Formula  Symmetry  Case  Functional  Remark  Result
Pb2FeV2O8  P21/m  -  PBE+U  -  ΔH_f -2.04 eV/atom
tetragonal TaO2  No. 141  at the lattice parameters of TiO2  revTPSS  -  average DOS within approximately ±0.2 eV of the Fermi level 0.208 states/eV per atom
tetragonal Ba2TiMnO6  No. 123  -  MACE-MPA-0 (machine-learned potential)  not the ground state  VRH shear modulus G 91.90 GPa; VRH Young's modulus 226.4 GPa; single-crystal elastic constant C11 236.2 GPa; single-crystal elastic constant C12 86.09 GPa; single-crystal elastic constant C13 91.82 GPa; single-crystal elastic constant C33 255.3 GPa
PtS2  -  2D sheet  r2SCAN+SOC  -  IP 6.59 eV
orthorhombic ordered Hf0.2Zr0.8N  No. 71  -  MACE-MPA-0 (machine-learned potential)  -  volume 12.1 Å^3/atom
tetragonal Sr2HfZrO6  No. 127  -  GGA-PBEsol  -  conduction-band effective mass 0.68 mₑ
cubic Li4ZnCd3As4  No. 215  at 6 GPa  WC  -  computed bandgap energy 0.42 eV
HfVSe4  P2/m  -0.75% biaxial strain in the (100) plane  PBE+D3(BJ)  -  magnetization M 0.19 Bohr magnetons per atom
W3MoIr2Cu2  Pm  -  r²SCAN  -  lattice parameter a 5.356 Å; lattice parameter b 4.450 Å; unit cell dimension c 5.510 Å; calculated density 16.69 g/cc; average nearest-neighbor distance ⟨d_NN⟩ 2.660 Å; interaxial angle β in the conventional cell 118.6 degrees
SiO2  P6222  -1% biaxial strain in the (10-10) plane  r²SCAN  doubtful  directionally averaged hole effective mass (harmonic mean) 2.441 mₑ
K4ZnSbAs  R3m  -  GGA-PBE  -  computed E_g (direct) 0.805 eV
Tm4CrGa6Sn6  Im-3m  -  GGA-PBE  -  ΔH_f -0.34 eV/atom
monoclinic VPtS4  No. 10  -  PBE+rVV10L  doubtful: it includes the strain energy of another functional's geometry  ΔH_f -0.57 eV/atom
hexagonal ordered CdS0.5Se0.5  No. 186  -  r²SCAN  -  lowest optical-branch frequency at the BZ center (negative for an imaginary mode) 26.82 cm-1
Fe2PtNi9  P4/mmm  +3% biaxial strain in the (100) plane  MACE-MPA-0 (machine-learned potential)  -  volume 11.8 Å^3/atom
orthorhombic AgAuTe  No. 63  [001] axis strained uniaxially by -1.5%  GGA-PBEsol  -  longest Au–X distance (X = first-shell neighbor) 2.941 Å; mean transverse normal strain 0.225 %